Calculated properties

compound & case & theory & remark & result \\
\hline
amorphous GaZnO_x (Ga/Zn = 1/2) & O atom (neighbours Ga at 1.87 Å (which has 4 O), Zn at 1.98 Å (4 O), Zn at 2.00 Å (4 O), Zn at 2.09 Å (4 O)), undefected host, quenched structure no. 2, broadening width 1 eV, energies corrected to reproduce the experimental peak in ZnO & LAK with a full core hole on r2SCAN geometries & such values missed their lab check; a learned potential made the glass & O K-edge absorption onset at a cross section of 0.25 Mb 532.56 eV; center of gravity of the O K-edge absorption from 528 to 548 eV 538.48 eV; photon energy at the only peak of the oxygen K-edge X-ray absorption spectrum 537.3 eV \\
amorphous In-Zn oxide (In:Zn = 1:2) & O atom (neighbours Zn at 1.97 Å (which has 4 O), Zn at 1.98 Å (4 O), Zn at 2.02 Å (4 O), In at 2.16 Å (6 O)), defect-free, quenched sample 3, 1 eV broadening, energy scale calibrated to ZnO's measured peak & r2SCAN with a full core hole & such values missed their lab check; a learned potential made the glass & O K-edge absorption onset at a cross section of 0.25 Mb 532.01 eV; center of gravity of the O K-edge absorption from 528 to 548 eV 538.54 eV; O K-edge XANES peak energy (peak 1 of 3) 534.5 eV; O K-edge absorption peak energy (2nd of 3 peaks) 537.2 eV; energy of the 3rd of 3 absorption maxima at the oxygen K edge 544.5 eV \\
amorphous In-Ga-Zn-O (In:Ga:Zn = 2:3:1) & O atom (neighbours Ga at 1.84 Å (which has 4 O), Ga at 1.97 Å (5 O), In at 2.09 Å (6 O)), undefected host, quenched structure no. 8, broadening width 1 eV, energies corrected to reproduce the experimental peak in ZnO & LAK with a full core hole on r2SCAN geometries & such values missed their lab check; a learned potential made the glass & O K-edge absorption onset at a cross section of 0.25 Mb 532.33 eV; center of gravity of the O K-edge absorption from 528 to 548 eV 538.41 eV; O K-edge XANES peak energy (peak 1 of 2) 534.5 eV; O K-edge absorption peak energy (2nd of 2 peaks) 539.0 eV \\
amorphous In-Ga-Zn-O (In:Ga:Zn = 2:1:3) & O atom (neighbours Zn at 1.93 Å (which has 4 O), Zn at 1.96 Å (5 O), Zn at 1.99 Å (4 O), Zn at 2.06 Å (4 O)), undefected host, quenched structure no. 5, broadening width 1 eV, energies corrected to reproduce the experimental peak in ZnO & r2SCAN with a full core hole & such values missed their lab check; a learned potential made the glass & O K-edge absorption onset at a cross section of 0.25 Mb 532.41 eV; center of gravity of the O K-edge absorption from 528 to 548 eV 538.37 eV; O K-edge XANES peak energy (peak 1 of 3) 534.8 eV; O K-edge absorption peak energy (2nd of 3 peaks) 536.7 eV; energy of the 3rd of 3 absorption maxima at the oxygen K edge 543.9 eV \\
amorphous GaZnO_x (Ga/Zn = 1/1) & O atom (neighbours Ga at 1.84 Å (which has 4 O), Ga at 1.86 Å (4 O), Zn at 1.98 Å (4 O)), undefected host, quenched structure no. 7, broadening width 1 eV, energies corrected to reproduce the experimental peak in ZnO & r2SCAN with half a core hole & such values missed their lab check; a learned potential made the glass & O K-edge absorption onset at a cross section of 0.25 Mb 532.98 eV; center of gravity of the O K-edge absorption from 528 to 548 eV 539.20 eV; O K-edge XANES peak energy (peak 1 of 2) 534.6 eV; O K-edge absorption peak energy (2nd of 2 peaks) 537.8 eV \\
non-crystalline InGaZnO₄ formed by cooling at 3 kelvin per picosecond & O atom (neighbours Ga at 1.90 Å (which has 4 O), Zn at 1.95 Å (4 O), In at 2.18 Å (5 O), In at 2.36 Å (6 O); 2.63 Å from the defect) at an O vacancy (charge 0; the missing O was bonded to 1 In, 1 Ga and 2 Zn; nearest metals Ga at 1.5 Å, Zn at 1.5 Å, In at 2.2 Å, Zn at 2.5 Å and Zn at 3.6 Å), 1 eV broadening, energies calibrated against the measured ZnO peak & LAK with a full core hole on r2SCAN geometries & such values missed their lab check; a learned potential made the glass & O K-edge absorption onset at a cross section of 0.25 Mb 532.20 eV; center of gravity of the O K-edge absorption from 528 to 548 eV 538.45 eV; O K-edge XANES peak energy (peak 1 of 2) 534.3 eV; O K-edge absorption peak energy (2nd of 2 peaks) 536.3 eV \\
amorphous GaZnO_x (Ga/Zn = 5/1) & O atom (of a hydroxyl; neighbours Ga at 1.90 Å (which has 4 O), Ga at 1.90 Å (4 O); H at 0.969 Å; 0.97 Å from the defect) at interstitial H (charge +1; as a hydroxyl; nearest metals Ga at 2.5 Å, Ga at 2.5 Å, Ga at 2.8 Å, Zn at 3.1 Å and Zn at 3.3 Å), 1 eV broadening, energies calibrated against the measured ZnO peak & LAK with a full core hole on r2SCAN geometries & such values missed their lab check; a learned potential made the glass & O K-edge absorption onset at a cross section of 0.25 Mb 534.63 eV; center of gravity of the O K-edge absorption from 528 to 548 eV 539.61 eV; O K-edge XANES peak energy (peak 1 of 2) 536.2 eV; O K-edge absorption peak energy (2nd of 2 peaks) 539.5 eV \\
amorphous In-Ga-Zn oxide (In:Ga:Zn = 1:3:2) & O atom (neighbours Ga at 1.87 Å (which has 4 O), Ga at 1.95 Å (5 O), Zn at 1.96 Å (4 O)), defect-free, quenched sample 6, 1 eV broadening, energy scale calibrated to ZnO's measured peak & LAK with a full core hole on r2SCAN geometries & such values missed their lab check; a learned potential made the glass & O K-edge absorption onset at a cross section of 0.25 Mb 532.31 eV; center of gravity of the O K-edge absorption from 528 to 548 eV 538.34 eV; O K-edge XANES peak energy (peak 1 of 3) 534.8 eV; O K-edge absorption peak energy (2nd of 3 peaks) 536.9 eV; energy of the 3rd of 3 absorption maxima at the oxygen K edge 539.7 eV \\
amorphous In-Ga oxide (In:Ga = 1:5) & O atom (of a hydroxyl; neighbours Ga at 1.83 Å (which has 4 O), Ga at 2.07 Å (5 O); H at 0.983 Å; 0.98 Å from the defect) at interstitial H (charge +1; as a hydroxyl; nearest metals Ga at 2.3 Å, Ga at 2.6 Å, Ga at 2.6 Å, Ga at 2.7 Å and Ga at 2.9 Å), 1 eV broadening, energy scale calibrated to ZnO's measured peak & LAK with a full core hole on r2SCAN geometries & such values missed their lab check; a learned potential made the glass & O K-edge absorption onset at a cross section of 0.25 Mb 533.91 eV; center of gravity of the O K-edge absorption from 528 to 548 eV 539.79 eV; O K-edge XANES peak energy (peak 1 of 4) 536.0 eV; O K-edge absorption peak energy (2nd of 4 peaks) 537.9 eV; energy of the 3rd of 4 absorption maxima at the oxygen K edge 539.8 eV; position of the 4th of 4 absorption peaks at the O K edge 547.3 eV \\
amorphous InGaO_x (In/Ga = 1/2) & O atom (of a hydroxyl; neighbours Ga at 1.96 Å (which has 5 O), In at 2.23 Å (6 O); H at 0.971 Å; 0.97 Å from the defect) at interstitial H (charge +1; as a hydroxyl; nearest metals Ga at 2.5 Å, Ga at 2.7 Å, Ga at 2.7 Å, In at 2.7 Å and Ga at 3.3 Å), 1 eV broadening, energies calibrated against the measured ZnO peak & r2SCAN with a full core hole & such values missed their lab check; a learned potential made the glass & O K-edge absorption onset at a cross section of 0.25 Mb 533.69 eV; center of gravity of the O K-edge absorption from 528 to 548 eV 539.41 eV; O K-edge XANES peak energy (peak 1 of 2) 535.5 eV; O K-edge absorption peak energy (2nd of 2 peaks) 538.8 eV \\
amorphous InGaO_x (In/Ga = 1/1) & O atom (neighbours In at 2.22 Å (which has 5 O), In at 2.24 Å (5 O), Ga at 2.24 Å (5 O), In at 2.30 Å (5 O); 2.42 Å from the defect) at an O vacancy (charge +2; the missing O was bonded to 2 In and 1 Ga; nearest metals In at 1.9 Å, In at 2.3 Å, Ga at 2.6 Å, Ga at 3.1 Å and In at 3.2 Å), 1 eV broadening, energies calibrated against the measured ZnO peak & LAK with a full core hole on r2SCAN geometries & such values missed their lab check; a learned potential made the glass & O K-edge absorption onset at a cross section of 0.25 Mb 531.12 eV; center of gravity of the O K-edge absorption from 528 to 548 eV 537.85 eV; O K-edge XANES peak energy (peak 1 of 2) 532.3 eV; O K-edge absorption peak energy (2nd of 2 peaks) 535.4 eV \\
amorphous Ga2O3 & O atom (neighbours Ga at 1.84 Å (which has 4 O), Ga at 1.90 Å (5 O), Ga at 2.01 Å (5 O)), defect-free, quenched sample 7, 1 eV broadening, energy scale calibrated to ZnO's measured peak & r2SCAN with a full core hole & such values missed their lab check; a learned potential made the glass & O K-edge absorption onset at a cross section of 0.25 Mb 532.23 eV; center of gravity of the O K-edge absorption from 528 to 548 eV 539.11 eV; O K-edge XANES peak energy (peak 1 of 4) 533.6 eV; O K-edge absorption peak energy (2nd of 4 peaks) 536.9 eV; energy of the 3rd of 4 absorption maxima at the oxygen K edge 539.1 eV; position of the 4th of 4 absorption peaks at the O K edge 544.9 eV \\